Simulation summary

a shorted capacitor of wurtzite AlN (0001) between Al(111) electrodes, 6 cation planes thick, fcc Al strained to fit the film, abrupt single-domain model, at the interface that the polarization points toward
functional: r2SCAN+rVV10
remark: not checked against measurements; an electrode reconstructed
number of film–electrode Al–Al contacts per unit area: 12.0 per nm²
minimum separation between Al atoms of the film and Al atoms of the electrode: 2.68 Å
mean Al–Al contact length across the film/electrode interface: 2.77 Å

shorted parallel-plate capacitor made of (0001)-oriented WZ AlN and (001)-oriented, aluminum-terminated CoAl electrodes, 8 cation planes thick, CsCl-type CoAl strained to fit the film, abrupt single-domain model, at the interface that the polarization points toward
functional: r2SCAN+rVV10
remark: not checked against measurements
number of film–electrode Al–Al contacts per unit area: 10.3 per nm²
minimum separation between Al atoms of the film and Al atoms of the electrode: 2.70 Å
mean Al–Al contact length across the film/electrode interface: 2.76 Å